DFT results

With DFT-HSE06, we obtain for Ga-site Sc in GaSb a shortest Sc–Sb separation, defect charge 0 of 2.75 angstrom and a Δr(Sc) from the lattice site, q = 0 of 0.19 angstrom.